Simulation summary

[r2SCAN] amorphous InGaZnO4 of low density (5.53 g/cm³), In atom (bonded to 5 O; 3.38 Å from the defect) at interstitial H (charge -1; as a hydroxyl; nearest metals Zn at 2.4 Å, Ga at 2.5 Å, In at 2.5 Å, In at 2.8 Å and Ga at 3.2 Å) (remark: not checked against measurements; a learned potential made the glass; metals trap two of the electrons, and in HSE06 such forms are almost never as stable as charge +1; includes a lasting rearrangement of the glass; without the cell's charged background, about 0.2 eV higher per unit of positive charge; with the core hole its sign may differ): initial-state In 1s binding-energy shift (relative to its element's mean in the defect-free film) = -0.21 eV, initial-state In 1s binding-energy shift (relative to the same atom without the defect) = -0.15 eV